DFT results

Formula, Space group, Case, Theory, Remark, Result
gaseous LaCl2Br, -, name: bromodichlorolanthanum, binary-encounter-Bethe (BEB) theory on Hartree-Fock orbitals with an ωB97M-V threshold, not checked against measurements; Hartree-Fock's electronic state may differ from DFT's, electron-impact total ionization cross section (TICS) at 100 eV 14.3 Å²; electron-impact total ionization cross section (TICS) at 200 eV 10.9 Å²; electron-impact total ionization cross section (TICS) at 500 eV 6.17 Å²; electron-impact total ionization cross section (TICS) at 1000 eV 3.69 Å²
β-Si3N4, -, "Si vacancy defect, in its lowest form at each charge", r²SCAN, not checked against measurements, "relaxation volume for q = -2, EF at the VBM -1.0 Å³; relaxation volume for q = -2, EF at the CBM -5.6 Å³; dE_f/dε_∥ ((001) biaxial strain, tension positive, charge state -2, EF = E_VBM) 105 meV/%; dE_f/dε for uniaxial stress ∥ [100] (ε > 0 in tension, q = -2, EF = E_VBM, min. over orientations) -38 meV/%; max ∂E_form/∂ε for [100] uniaxial stress, tension positive, maximum taken over orientations, charge state q = -2, εF = VBM 95 meV/%"
H2O adsorbed on α-quartz SiO2(0001) with 9.7 F per nm², -, "coverage 0.70 per nm², intact", r2SCAN+rVV10, -, "substrate deformation energy E_def,sub 0.09 eV; adsorbate distortion energy 0.01 eV; interaction energy of adsorbate and substrate frozen in their adsorbed geometries -0.46 eV; ΔEc,nl on adsorption (nonlocal dispersion term) -0.09 eV; ΔE_ZPE on adsorption 0.07 eV; highest harmonic vibrational frequency of the adsorbate 3893 cm⁻¹"
Ni substituting for Al at the coincidence interface of NiAl(110) with O-terminated α-quartz SiO2(0001), -, "one antisite atom per 1.74 nm², matched at 15:8 surface cells, rotated by 30°, SiO2 strained by 2.9% and 0.8%", r²SCAN, "not checked against measurements; an idealized interface, with no sites tried inside the SiO2; the partner has distorted; the conductor would break within itself first; the fracture surfaces are metastable; the bare oxygen-rich face may have a lower form", "surface segregation energy of an antisite defect in bulk NiAl to the NiAl fracture surface, negative if bound -0.74 eV"
the reaction Al(C2H5)2Cl* → Al(C2H5)2* + Cl* on Al/Co-terminated CoAl(110), -, -, r2SCAN+rVV10//rev-vdW-DF2, the same calculation in rev-vdW-DF2 missed its lab check; the slab's lower magnetic state isn't used, Ea from the adsorbed reactant 0.06 eV; saddle-point energy with respect to the gaseous reactant -1.93 eV
Si44N62H26 supercell representing amorphous SiN:H with 20 at% H, -, "reaction Si-N + CH3OH → Si-OCH3 + H-N of one molecule with one Si-N bond, at one 1.79 Å bond picked for a low transition state and for a low product, with the attacked Si bonded to 1 H and 3 N, and the leaving N to 1 H and 2 Si at angles of 109° and 136° to the bond", r2SCAN on r2SCAN+rVV10 geometries, the same calculation in r2SCAN+rVV10 missed its lab check on reaction energies; the glass is a bond-switching model; the molecule falls apart with next to no barrier; includes a lasting rearrangement of the glass, reaction energy relative to the gas-phase molecule and the pristine glass (negative = exothermic) -0.87 eV
formation of HF* and Al* from AlF* and H* on Ru(0001), -, -, optB88-vdW//rev-vdW-DF2, "the same calculation in rev-vdW-DF2 missed its lab check; only an estimate, as no saddle converged; the top lies below the separated reactants or products", activation barrier with respect to the separately adsorbed reactants 2.41 eV
GaAs, "F-43m, #216", "coherent (111) twin boundary, a rotation twin, under 2% tensile biaxial strain in the plane, repeated every 36 Å", HSE06 on r2SCAN geometries, not checked against measurements, calculated energy gap Eg of the pristine crystal (no fault) 0.952 eV
GaN, "P63mc, #186", "ordered alloy with iron at a site fraction x = 1/8 on the gallium sublattice, wurtzite structure, neutral Ga7FeN8 cell of symmetry P3m1, in tension along [0001], other stresses relaxed", r²SCAN, -, relative change in volume ΔV/V0 under 1% tensile strain 0.6 %; relative change in volume ΔV/V0 under 2.5% tensile strain 1.5 %; relative change in volume ΔV/V0 under 5% tensile strain 3.1 %; relative change in volume ΔV/V0 under 7.5% tensile strain 4.9 %; relative change in volume ΔV/V0 under 10% tensile strain 6.8 %; relative change in volume ΔV/V0 under 12.5% tensile strain 8.9 %
a-In–Ga–Zn–O with cation ratio In:Ga:Zn = 2:3:1, -, "Ga atom (bonded to 5 O; 2.73 Å from the defect) at an O vacancy (charge 0; the missing O was bonded to 1 In and 2 Ga; nearest metals Ga at 1.5 Å, Ga at 1.5 Å, In at 2.3 Å, Ga at 2.7 Å and Ga at 3.5 Å)", r²SCAN, not checked against measurements; a learned potential made the glass; with the core hole its sign may differ, "ΔEB(Ga 1s, initial state) with respect to the pristine-film Ga average -0.10 eV; ΔEB(Ga 1s, initial state) with respect to the same site in the defect-free cell -0.12 eV"
surface-bound CH2NH on silicon-terminated CoSi2(111), -, -, RPBE//rev-vdW-DF2, the same calculation in rev-vdW-DF2 missed its lab check, binding energy to the surface (negative if bound) -0.89 eV; E_f [CH4(g)/NH3(g)/H2(g) reference] 1.57 eV
thermal ALD growth of RuAl on the aluminum-terminated (100) surface of RuAl by alternating exposures to Ru3(CO)12 (first) and Al(CH3CH(CH2)CH3)3 (second), -, "doses: 10 Pa for 2 s then 100 Pa for 10 s, with 5 s purges", a mean-field microkinetic model on optB88-vdW//rev-vdW-DF2 (worse than guessing on published processes), "this model missed its lab check; growth from the precursor alone may be false; the model has no sink for the precursor's carbon, so any that stays limits growth; no growth of RuAl, with solid C favoured; that may be false, as this functional puts deposition too far uphill; the co-reactant alone keeps depositing its own metal", "net GPC (Al, 100 °C) 0.00 atoms/nm²; net GPC (Ru, 100 °C) 0.00 atoms/nm²; net GPC (Al, 200 °C) 0.00 atoms/nm²; net GPC (Ru, 200 °C) 0.00 atoms/nm²"
low-density non-crystalline InGaZnO4 (mass density 4.75 g/cm³), -, "In atom (bonded to 5 O; 3.81 Å from the defect) at an O vacancy (charge +2; the missing O was bonded to 3 In and 1 Ga; nearest metals In at 2.4 Å, In at 2.6 Å, Ga at 2.7 Å, In at 3.0 Å and Zn at 3.6 Å)", r²SCAN, "such values missed their lab check, which had only other elements; a learned potential made the glass; the structure isn't a minimum in HSE06; includes a lasting rearrangement of the glass", ¹¹⁵In nuclear quadrupole coupling constant (C_Q) 371 MHz; quadrupole asymmetry parameter η 0.40
the gas-phase dissociative ionization e⁻ + Cu(vtms) → Cu + SiMe3(vinyl)⁺ + 2 e⁻, -, vtms: vinyltrimethylsilane, PBE0-D3(BJ)//ωB97X-D3(BJ), not checked against measurements, "Eth (thermochemical, 0 K) 9.30 eV"
one Na atom on free-standing monolayer 1T-ZrS2 with one S vacancy in the upper face, -, "where it lands from above, in a periodic sheet of 47 atoms", r2SCAN+rVV10, -, E_HOMO vs. vacuum level on the side with the atom -4.50 eV; E_LUMO − E_vac (atom side) -4.41 eV
(001)-oriented SrVO3/P4mm-PbZr0.5Ti0.5O3/SrVO3 heterostructure with VO2-terminated electrodes under short-circuit boundary conditions, -, "17 cation planes thick, ending in PbO, ordered alloy, cubic perovskite SrVO3 strained to fit the film, abrupt single-domain model", PBEsol on r2SCAN+rVV10 geometries, "the same calculation in HSE06 missed its lab check; sensitive to spin; a band edge is near the Fermi level in r2SCAN+rVV10, so carriers may spill into the film", electron Schottky barrier height with polarization pointing away from the interface 1.05 eV; n-type Schottky barrier with polarisation pointing towards the interface -0.03 eV; hole Schottky barrier height with polarization pointing away from the interface 1.35 eV; hole Schottky barrier height with polarization pointing toward the interface 2.44 eV
bare Co(0001) slab, -, "reaction [C2H5O]* + Hf(NMe2)4 → NMe2* + [C2H5O]Hf(NMe2)3 (Hf(NMe2)4 = tetrakis(dimethylamido)hafnium) at a full inhibitor layer of ethanol (bound by EtOH → C2H5O* + ½ H2; 5.4 per nm²), less one molecule per cell,, 1.47 nm² cell", r2SCAN+rVV10, an unconfirmed saddle; the reference layer relaxed to a lower form, transition-state Bader charge of the reacting Co atom 0.15 e; transition-state Bader charge of the reacting O atom -1.16 e; transition-state Bader charge of the reacting Hf atom 2.41 e; transition-state Bader charge of the reacting N atom -1.19 e
non-crystalline HfO2 with 6.7 surface OH groups per square nanometer, -, "reaction BCl3 → BCl2* + Cl*, 1.19 nm² cell", r2SCAN+rVV10, this method missed its lab check on barriers; includes a surface proton's move; one patch of a glass that a learned potential made; other bonds change too, activation barrier relative to the adsorbed state 0.12 eV
"m-Hf0.5Zr0.5O2 (010) slab in vacuum (P21/c, 4 cation layers)", -, "Hf and Zr in alternate planes, bare", r2SCAN+rVV10, "not checked against measurements; the film left that phase as it relaxed, and what it became depends on the search", "surface excess energy per unit area relative to the parent crystal, averaged over both sides 1.480 J/m2; energy difference E − Em (m: bulk monoclinic P21/c phase) 613.4 meV per cation; abs(E_vac(top face) − E_vac(bottom face)) 0.00 eV"
MgO, "Fm-3m, #225", "primary knock-on oxygen atom, bonded to 6 Mg, 184-atom cell at 0 K, kicked along [0.59 -0.85 -1], 46° from pointing at a bonded neighbour, on a line that passes 0.8 Å from the Mg atom 3.5 Å ahead", r2SCAN molecular dynamics, this method missed its lab check in oxides, threshold displacement energy for any permanent damage 34.2 eV; displacement threshold Td for generating any Frenkel pair 34.2 eV
"AlN(10-10), with one NH2 on each top Al and one H on each top N", -, "band of the scissor of NH2 bonded to Al (6 modes per cell) at the reacting site before the step N-H* + HfCl4 → N-HfCl3* + HCl, 0.9 nm² cell", GGA-PBEsol, -, harmonic freq. (intensity-weighted avg.) 1489 cm⁻¹
a-In–Ga–Zn–O with cation ratio In:Ga:Zn = 3:1:1, -, "In atom (bonded to 5 O at 2.08 to 2.21 Å), defect-free, quenched sample 1", LAK on r2SCAN geometries, "such values missed their lab check, which had only other elements; a learned potential made the glass", ¹¹⁵In nuclear quadrupole coupling constant (C_Q) 160 MHz
adsorbed Al(CH3)F on Al/Ir-terminated IrAl(110), -, -, optB88-vdW//rev-vdW-DF2, the same calculation in rev-vdW-DF2 missed its lab check, "ΔEf [Al(s), CH4(g), HF(g), H2(g) reference] -2.98 eV"
amorphous indium-gallium oxide (1:5 In:Ga), -, "O atom (bonded to 3 Ga; 3.36 Å from the defect) at interstitial H (charge +1; as a hydroxyl; nearest metals Ga at 2.3 Å, Ga at 2.6 Å, Ga at 2.6 Å, Ga at 2.7 Å and Ga at 2.9 Å)", r²SCAN, such values missed their lab check; a learned potential made the glass, ¹⁷O quadrupole coupling C_Q (eQV_zz/h) 5.20 MHz; quadrupole asymmetry parameter η 0.61
corundum (Al2O3), -, "O interstitial complexed with a H interstitial, charge -1, atom: Al with 7 O at 1.87 to 2.26 Å, 1.9 Å from the defect", r2SCAN ΔSCF, "such values missed their lab check, which had only other elements", Al 2p core-level binding energy shift from the defect-free crystal -0.32 eV; initial-state contribution to the Al 2p core-level shift relative to the perfect crystal -0.26 eV; core-hole screening component of the aluminum 2p XPS chemical shift vs. the defect-free crystal -0.06 eV
"m-ZrO2 (101) slab in vacuum (P21/c, 5 cation layers)", -, bare, one-shot HSE06 on r2SCAN+rVV10 orbitals and geometries, this method missed its lab check; the k-mesh can miss a band edge, depth of the bulk valence band maximum below the average of the two surface vacuum levels 7.20 eV
an O vacancy in amorphous In-Zn oxide (In:Zn = 1:1), -, "162-atom sample no. 5, Fermi level at the conduction band minimum, against ½O2", HISS, a learned potential made the glass; not checked against measurements, E_f at the most stable site (q = 0) 2.87 eV
amorphous indium-gallium oxide (2:1 In:Ga), -, "O atom (bonded to 2 In and 1 Ga; 2.34 Å from the defect) at interstitial H (charge +1; as a hydroxyl; nearest metals Ga at 2.4 Å, In at 2.7 Å, Ga at 2.8 Å, Ga at 3.0 Å and In at 3.2 Å)", r²SCAN, "not checked against measurements; a learned potential made the glass; without the cell's charged background, about 0.2 eV higher per unit of positive charge; with the core hole its sign may differ", "ΔEB(O 1s, initial state) with respect to the pristine-film O average -0.06 eV; ΔEB(O 1s, initial state) with respect to the same site in the defect-free cell 0.13 eV"
the reaction AlI3* + RhCl3* → AlClI3* + RhCl2* on Al/Rh-terminated RhAl(110), -, -, optB88-vdW//rev-vdW-DF2, "the same calculation in rev-vdW-DF2 missed its lab check; close to its periodic image, so may depend on the cell's size; further bonds break past the saddle", activation barrier with respect to the separately adsorbed reactants 0.12 eV
"fluorinated anatase TiO2(101), with 5.2 terminal F and 5.2 bridging F per nm²", -, "etch step *TiF2 + HF(g) → *TiF2-F + H (on 1 F) (HF splitting its H-F bond), 1.16 nm² cell", rev-vdW-DF2//r2SCAN+rVV10, not checked against measurements, "reactant adsorption energy (negative if bound) -0.20 eV; energy of the same dissociation (from the separated reactants to its lowest product found, which may be bonded otherwise than in the equation) 0.55 eV"
"(Sr + Ta)-doped rutile TiO2 (8-f.u. cell, Ti sites substituted with 1 Sr and 2 Ta)", -, "lowest arrangement found, stress-free, space group Cm, the ideal rutile cell's axes a ≤ b", GGA-PBEsol, not checked against measurements, a-axis length 4.959 Å; unit-cell dimension b 4.959 Å; unit cell parameter c 3.053 Å; volume per f.u. 37.16 Å³; maximum lattice angle deviation from 90° 8.1 °
antipolar o-ZrO2 (Pbca) with 3.12% of cation sites occupied by Gd and 3.12% by Ta, -, "stress-free, one quasi-random Zr30GdTaO64 cell", r2SCAN+rVV10, -, "effective CN of O 3.4; d_mean(O), bond length 2.146 Å"